At the DFT-r2SCAN level, the Ta-Mo compound TaMo in Fd-3m shows a D_calc of 13.76 g/cm³, a mean nearest-neighbour (NN) spacing of 2.790 Å, a unit-cell parameter a of 6.442 Å and a mean distance between the tantalum site and the 8 closest atoms of 2.790 Å.
According to MACE-MPA-0 (machine-learned potential), yttrium scandium oxide (Y3ScO) in Pm-3m has an arithmetic mean of the Voigt and Reuss shear moduli of 44.32 GPa, a Hill Young's modulus E_H of 109.2 GPa, an elastic stiffness c11 of 104.3 GPa, an elastic stiffness c12 of 49.68 GPa, an elastic stiffness c44 of 61.28 GPa and a VRH Poisson's ratio of 0.232.
According to DFT-r2SCAN, zirconium hafnium tantalum nitride (ZrHf2TaN4) in P2/m (remark: doubtful) has an E_f of -1.7 eV per atom.
According to LDA (VWN), yttrium iridium phosphide (YIrP2) in I-4m2 has a N(E) within ~0.2 eV of E_F of 0.453 states/eV per atom and a Fermi velocity averaged over the Fermi surface of 4.507 10⁵ m/s.
According to DFT-PBEsol, cobalt aluminum fluoride (CoAlF6) in R-3 (remark: without LO-TO splitting) has a top zone-centre optical mode of 640 cm-1.
At the DFT-r2SCAN level, HfNi5 in Cmmm (+1.5% biaxial strain in the (100) plane) shows a lowest zone-center optical phonon frequency (negative if imaginary) of 129.9 cm-1.
According to MACE-MPA-0 (machine-learned potential), cadmium hafnium tin oxide (Cd2HfSnO6) in R3 has a V/N of 13 Å³/atom.
According to HSE06+D3(BJ), NbSnS2Se2 in P-3m1 has an E_f of -0.7 eV per atom.